Simulation summary

formula  symmetry  system  theory  result
VCrGeC  P-3m1  -  r²SCAN  C11 296 GPa; C12 105 GPa; C13 108 GPa; C33 311 GPa; C44 110 GPa; C14 -4.0 GPa
C12H23NO4  Cc, monoclinic  -  r2SCAN+rVV10  valence-band separation Ev1 − Ev2 0.00 eV
IrMgBa2O6  Fm-3m, cubic  -  r²SCAN  magnetic moment 0.00 μB per atom
InMgLa6  P4/mmm, tetragonal  -  r²SCAN  log-log slope of magnetic moment versus volume 3.99; incompressibility K 30.1 GPa
C12H8CoN8  P-1, triclinic  -  HSE  calculated minimum vertical gap between the valence and conduction bands 2.82 eV
Sr3Mg3In8  Immm  -  r²SCAN  volume per atom 27.4 Å3/atom
In2HgICl  C2/m, monoclinic  -  r2SCAN+rVV10  mean energy of the filled iodine 5p states measured from the valence band edge -2.79 eV; 3p orbital population per Cl atom (occupied states) 5.4; mean energy of the filled chlorine 3p states measured from the valence band edge -3.94 eV
C2H4AgN5O5  Cc  -  r2SCAN+rVV10  C44 7.0 GPa; C55 11.5 GPa; C66 7.3 GPa; C15 -6.1 GPa; C25 -0.8 GPa; C35 -0.6 GPa
BiLaBaO4  Imma, orthorhombic  -  r²SCAN  volume per atom 20.0 Å3/atom
GeO  P212121, orthorhombic  -  r2SCAN + spin-orbit coupling  hole-band spin splitting 2 meV; CB spin splitting 0.00 meV
In2HgTeS3  P1, triclinic  -  r2SCAN+rVV10  electron effective mass at 9° from [11−1] 0.14 m_e; electron effective mass at 9° from [1−10] 0.16 m_e; electron effective mass at 8° from [111] 0.22 m_e
HgIr2O6  C2/m  -  HSE  calculated energy band gap 0.94 eV
AlAg2Sr6  Fmmm, orthorhombic  -  r²SCAN  Im ε_inter at ħω = 0.5 eV 89; Im ε_inter at ħω = 0.75 eV 34; Im ε_inter at ħω = 1 eV 20; Im ε_inter at ħω = 1.25 eV 17; Im ε_inter at ħω = 1.5 eV 15; Im ε_inter at ħω = 2 eV 6.9
Sn3Pt2RuLa3  P-62m, hexagonal  119Sn Mössbauer spectrum  r²SCAN  δIS (Sn, rel. to CaSnO3 or SnO2) 1.79 mm/s; Mössbauer quadrupole splitting of tin 1.21 mm/s; zz component of the Sn electric-field-gradient tensor in its principal axis system -14.5 ×10²¹ V/m²; quadrupole asymmetry parameter for tin 0.23
Co2VTa  P4/mmm, tetragonal  -  r²SCAN  mean Bader effective charge QB of Ta 0.86 e; mean Bader effective charge QB of V 0.91 e; mean Bader effective charge QB of Co -0.89 e
CrCuF5  C2/c, monoclinic  -  r2SCAN+U  hull distance 52 meV/atom; volumetric mass density 4.13 g/cm³